When the H-N pair (H_i–N_C) in 3C-CSi (F-43m) (3C polytype, charge 0, C2v symmetry, local vibrational mode: the highest of 4) is calculated with RPBE at r2SCAN's lattice, the ν_harm is 1598 1/cm.
We ran optB88-vdW//rev-vdW-DF2 on the loss of one H atom from adsorbed CH3CH2OH to the Ir(111) surface, leaving CH3CH2O* and H*, at a CH2CHCH2 precoverage of 2.9 per nm² (supercell area of 1.03 nm²) (remark: the same calculation in rev-vdW-DF2 missed its lab check on clean surfaces' barriers) and found that its activation energy (E_a) relative to the adsorbed reactant state is 0.72 eV.
When oxygen interstitial (O_i) in amorphous InGaZnO4 (mean over 3 sites with 2 In + 1 Ga around the defect's anion) is calculated with hybrid DFT (HSE06) (remark: a learned potential made the glass; not checked against measurements; it may sooner change its charge at some sites; a lower hop is often missed), the lowest single-hop barrier (charge -2, the spare oxide ion moves on) is 0.99 eV.
We ran LC-ωPBE-D3(BJ)/SMD//B3LYP-D4 with no outer waters and a literature proton hydration energy on the ionization of [La(C2H5O7P2)(H2O)5] in water to its conjugate base [La(C2H4O7P2)(H2O)5]⁻ and H⁺ (ligand, in any protonation state: 1-hydroxyethane-1,1-diphosphonate) (remark: the same calculation in ωB97M-V/SMD missed its lab check; the method's mean absolute error on like measurements is 4.1 log units) and found that its ionisation constant pKa at 25 °C is 12.3.
We ran PBEsol ΔSCF on r2SCAN+rVV10 geometries on a Cl atom (in Cl3Si; bonded to Si; Cl-Si 2.11 Å) of the adsorbed product of the step Si2Cl6 → SiCl3* + SiCl3* (SiCl3 = trichlorosilyl) on clean (100) surface of MgO (θ = 0.71 nm⁻²) (remark: not checked against measurements; the product may have lower forms) and found that its Cl 2p3/2 binding energy shift relative to Cl bonded to Si in gas-phase Si2Cl6 is -3.37 eV.
When gaseous B(NH2)2 (name: diamidoboron) is calculated with binary-encounter-Bethe (BEB) theory on G0W0 levels//ωB97X-D3(BJ) (remark: not checked against measurements), the electron energy at the peak of the ionisation cross section is 73 eV.
We ran PBEsol ΔSCF on r2SCAN+rVV10 geometries on a surface O atom (bonded to 2 Al, and to Si of the adsorbate; 0.3 Å above the adsorbate-free surface's top heavy atom) beside reacted SiMe3Cl (split into C3H9Si (on O) and Cl (on Al)) on Al2O3(1-102) (α phase, clean surface) (θ = 0.82 nm⁻²) (remark: its lab check passed, but had no case like this; other products may be lower) and found that its E_B(O 1s) (adsorbate-free surface E_vac = 0, calibrated to one experimental line) is 537.18 eV and its O 1s core-level shift with respect to the substrate line is 1.05 eV.
We ran G0W0@ωB97X-D3(BJ)//ωB97X-D3(BJ) on gaseous GaCl2(hfac) (name: dichloro(hexafluoroacetylacetonato)gallium) (remark: not checked against measurements) and found that its binding energy of the occupied level numbered 32 from the HOMO, degenerate sets counted once is 39.0 eV.
When the etch step *NH2 + *NH → *N + NH3(g) (NH3 forming from NH2 and a neighbouring NH; once the site has reacted with 3 HCl) on clean (100) surface of TiN (1.16 nm² supercell) is calculated with r2SCAN+rVV10 (remark: not checked against measurements; its electronic state is in doubt; the initial surface may have a lower form; the reference surface relaxed to a lower form), the ΔE_rxn before desorption of the products is -1.09 eV.
When an ordered monolayer of the carboxylic acid C13H26O2 (R-COOH → RCOO* + H*, R = dodecyl, H* on a surface anion) on clean β-Ga2O3(010) (surface density 2.91 molecules per nm², 2 in each cell) is calculated with optB88-vdW on rev-vdW-DF2 geometries (remark: this kind of calculation missed its lab check; such changes were mostly too negative), the work function shift relative to the uncoated surface, from the vacuum potential step in the absence of band bending is -1.51 eV.
When the reaction HI* → H* + I* on Ni-terminated δ-Ni2Si(100) (axes b < a < c) precovered with 6.7 I per nm² (supercell area of 1.05 nm²) is calculated with harmonic transition-state theory on RPBE//rev-vdW-DF2 (remark: the barrier may be too high, as the path starts above the reactants' lowest state; the saddle is mainly another motion than the bond's breaking; the reactant is unbound in this method, so this means little), the log10 k_fwd (s⁻¹) at 200 °C is 9.9, the log10 k_fwd (s⁻¹) at 300 °C is 10.4 and the log10 k_fwd (s⁻¹) at 400 °C is 10.7.
When an α-In2Se3-structured In2O3 single layer (polar starting point (bottom metal in tetrahedra, top metal in octahedra), relaxed) is calculated with r2SCAN+rVV10 (remark: not checked against measurements; the polar form has no barrier to reversal; another form is lower than the polar one), the distance between the top and bottom atomic planes is 4.83 Å, the height of the central anion layer above the metals' mean position is 0.333 Å, the out-of-plane 2D polarisation (positive upwards) is -22.03 pC/m and the V(top vacuum) − V(bottom vacuum) is -2.488 V.
When the surface step SiIN(C(CH3)(NCH(CH3)2))(CH(CH3)2)* → SiI* + iPr-amd* on Ni/Si-terminated NiSi (010) (cell setting b < a < c) (iPr-amd: N,N'-diisopropylacetamidinate) is calculated with RPBE//rev-vdW-DF2 (remark: the surface itself rearranges; may include a sideways shift of the top layer, which this method favours; only an estimate, as no saddle converged), the activation energy (E_a) relative to the adsorbed reactant state is 0.17 eV.
We ran optB86b-vdW on r2SCAN geometries on Bi migration by the vacancy mechanism in Mo (Im-3m) (on Mo's site, paired with a vacancy of Mo) (remark: the same calculation in r2SCAN missed its lab check on differences between solutes) and found that its activation energy of diffusion with equilibrium vacancies is 3.75 eV and its diffusion activation energy at constant vacancy concentration is 0.85 eV.
When an extra O atom in amorphous Pd80Si20 (mean over cells, most stable site half filled in equilibrium with ideal triplet O2 gas) is calculated with DFT (r2SCAN) (remark: not checked against measurements; a learned potential made the glass), the log₁₀(P_gas/1 bar) at T = 25 °C is -18.6, the log₁₀(P_gas/1 bar) at T = 100 °C is -13.1 and the log₁₀(P_gas/1 bar) at T = 400 °C is -3.4.
When Cu on Ga's site in zinc-blende GaP (F-43m) (net spin 2 μB at charge 0 and 1 μB at charge -1) is calculated with hybrid DFT (HSE06) (remark: the carrier changes its orbital on the way; such barriers missed their lab check, and real ones can be far lower), the Marcus activation energy for hole capture by the defect in charge state -1 is 0.10 eV.
We ran DFT (r2SCAN) on a Zn atom (bonded to 3 O; to 4 O without the defect; 1.93 Å from the defect) at an O vacancy (charge 0; the missing O was bonded to 4 Zn; nearest metals Zn at 1.7 Å, Zn at 1.8 Å, Zn at 1.9 Å, Zn at 2.1 Å and Zn at 3.2 Å) in amorphous ternary oxide containing indium and zinc in a mole ratio of 1 to 5 (remark: not checked against measurements; a learned potential made the glass; it may ionize in a larger cell; with the core hole its sign may differ) and found that its initial-state Zn 1s binding energy relative to the average for zinc in the defect-free film is 0.74 eV and its Zn 1s binding energy shift without final-state effects, relative to the same atom in the absence of the defect is 0.66 eV.
We ran r2SCAN+rVV10//rev-vdW-DF2 on the reaction Al(N(CH3)2)3* → Al(N(CH3)2)2* + N(CH3)2* on Al-terminated θ-CuAl2(001) precovered with 2.2 acac per nm² (1.83 nm² cell, acac: acetylacetonate) (remark: the same calculation in rev-vdW-DF2 missed its lab check on clean surfaces' barriers; the surface itself rearranges; the layer rearranges into a higher form than its reference, and a lower one may exist; the layer has a lower arrangement that the search missed) and found that its activation energy (E_a) relative to the adsorbed reactant state is 1.59 eV.
We ran hybrid DFT (HSE06) on the Be-Al pair (Be_C–Al_C) in diamond (C) (charge +1, spin 1, about C3v symmetry, nucleus: C with 3 C at 1.51 to 1.58 Å, 1 Be at 1.66 Å and 1 Al at 2.14 Å, 3.02 Å from the atom with the most spin, mean of 3 alike) and found that its A_iso(¹³C) is 4.04 MHz, its ¹³C anisotropic hyperfine parameter b (A∥ = a + 2b) is 2.32 MHz, its Voronoi spin population of the atom is 0.034 electrons, its spin-up minus spin-down s occupation in the atom's PAW sphere is 0.002 electrons and its N_p↑ − N_p↓ in the atom's PAW sphere is 0.025 electrons.
We ran hybrid DFT (HSE06) on a Si dangling bond back-bonded to three C atoms near the Al2O3/4H-SiC(0001) interface (0.8 Å into the 4H-SiC from interface 1, the Si face, (0001), of 4H-SiC against Al2O3, total charge 0, reaction: Si• + HCl → Si-Cl + H) (remark: one path at one site in one model; a doubtful saddle; no saddle lies above both ends; not checked against measurements) and found that its energy of the transition state with respect to the neutral dangling bond plus free HCl is 1.22 eV.
We ran DFT (LDA) on a monolayer of TiOCl2 isostructural with NbOI2 (PE phase, fixed FE cell) (remark: not checked against measurements) and found that its energy relative to the polar phase is 110.08 meV per 8-atom cell.
We ran hybrid DFT (HSE06) on Al-site Na in w-AlN (charge +2, spin 1, about C3v symmetry, nucleus: Al with 4 N at 1.89 Å, 6.08 Å from the atom with the most spin) (remark: the ground state is unsure; may be spin-contaminated) and found that its e²qQ/h of ²⁷Al is 0.59 MHz, its Voronoi spin population of the atom is 0.004 electrons, its spin-up minus spin-down s occupation in the atom's PAW sphere is -0.001 electrons, its N_p↑ − N_p↓ in the atom's PAW sphere is 0.002 electrons and its d-orbital spin population in the atom's PAW sphere is 0.001 electrons.
When CH3CHI adsorbed on Ru(0001) precovered with 1.9 (Cp) per nm² (1.59 nm² cell) is calculated with rev-vdW-DF2 (remark: this method missed its lab check on clean surfaces; an adsorbed state may be short-lived; the clean surface's cell may differ in width), the ΔΔE_ads vs. clean surface (positive = weaker binding) is 0.13 eV.
We ran r2SCAN+rVV10//rev-vdW-DF2 on the reaction Ni(dmap)2* → Ni(dmap)* + dmap* on Al/Ni-terminated NiAl(110) precovered with 21.9 Ni per nm² (1.64 nm² cell, dmap: 1-dimethylamino-2-propoxide) (remark: the same calculation in rev-vdW-DF2 missed its lab check on clean surfaces' barriers; may include the slab's own magnetism; the program warned about an electronic state; DFT didn't follow the whole path) and found that its activation energy (E_a) relative to the adsorbed reactant state is 0.65 eV and its apparent activation energy relative to the gas-phase reactant is -3.01 eV.
We ran PW6B95-D3(BJ)//ωB97X-D3(BJ) on the reactant complex of the gas-phase abstraction Ru(C2H5)Cp(CO)2 + Br → Ru(CH3CH)Cp(CO)2 + HBr (total electron spin 1/2) (remark: not checked against measurements) and found that its enthalpy minus the summed enthalpies of the isolated reactants, all at 298 K is -74.1 kJ mol⁻¹.
We ran hybrid DFT (HSE06) on interstitial H near the interface of HfO2 on GaN(0001) (4.6 Å into the amorphous HfO2 from interface 2, the N face, (000-1), of GaN against HfO2, bonded to 1 O at charge +1, bonded to 3 Hf at charge -1) (remark: one site in one model; a metastable level; the H stays a proton, with its electrons on the stack's own atoms; not converged with the cell's size; this method missed its lab check; includes rebonding) and found that its total mass-weighted displacement, 0/-1 is 15.6 amu^½ Å.
When the removal of one surface atom as W(g) on clean W(110) surface after uptake of 3.5 N atoms/nm² (0.85 nm² supercell) is calculated with r2SCAN+rVV10 (remark: not checked against measurements; an upper bound), the ΔE_removal at the most favorable site found, with any ligands drawn from the surface is 9.52 eV.
We ran RPBE//r2SCAN+rVV10 on the etch step (*N)2(*NH)SiH + HF(g) → (*N)2SiHF···*NH2 (HF adding across the Si-N back bond (to *NH)) on Si-H/NH-terminated β-Si3N4(0001) at 6.0 and 6.0 nm⁻² respectively (cell area 1.50 nm²) (remark: not checked against measurements) and found that its energy of adsorption before reaction (negative = favourable) is -0.13 eV and its product energy relative to the separated reactants is 0.42 eV.
When gaseous RhO (name: rhodium monoxide) is calculated with G0W0@ωB97X-D3(BJ)//ωB97X-D3(BJ) (remark: not checked against measurements), the binding energy of the occupied level numbered 7 from the HOMO, degenerate sets counted once is 13.6 eV, the binding energy of the occupied level numbered 8 from the HOMO, degenerate sets counted once is 14.1 eV, the binding energy of the occupied level numbered 9 from the HOMO, degenerate sets counted once is 26.5 eV and the binding energy of the occupied level numbered 10 from the HOMO, degenerate sets counted once is 28.7 eV.
We ran CCSD(T)//ωB97X-D3(BJ) on the gas-phase dissociative electron attachment e⁻ + InMe2(tBu) → InMe(tBu)⁻ + CH3 (remark: not checked against measurements) and found that its 0 K thermochemical threshold energy is 1.21 eV.
We ran ωB97X-D3(BJ) on the gas-phase ligand exchange HfCl4 + GeH4 → HfHCl3 + GeH3Cl and found that its internuclear separation of the reacting Hf–Cl bond in the first reactant is 2.31 Å, its Mayer bond order (MBO) of the reactive Hf–Cl bond in the first reactant is 1.17, its Hirshfeld atomic charge on hafnium in reactant 1 is 0.66 e, its Ge–H bond length (reacting bond, second reactant) is 1.53 Å, its BO_Mayer(Ge–H) of the reacting bond in reactant 2 is 0.96 and its Hirshfeld charge at the Ge center of the second reactant is 0.24 e.
When the reaction SiH2Cl2* → SiHCl2* + H* on Co/Si-terminated CoSi(100) precovered with 0.6 iPr-dad per nm² (1.56 nm² cell, iPr-dad: 1,4-diisopropyl-1,4-diazabutadiene) is calculated with optB88-vdW//rev-vdW-DF2 (remark: the same calculation in rev-vdW-DF2 missed its lab check on clean surfaces' barriers; an adsorbed state may be short-lived), the activation energy (E_a) relative to the adsorbed reactant state is 0.33 eV.